Simulation summary

1. diamond cubic Si, substitutional boron dopant adjacent to carbon at an interstitial site, charge 0, spin 1/2, about C2v symmetry, nucleus: Si with 1 B at 2.04 Å and 3 Si at 2.34 to 2.39 Å, 2.97 Å from the atom with the most spin, mean of 2 alike: DD-PBE0 on HSE06 geometries integrated spin magnetization in the atom's Voronoi volume 0.059 electrons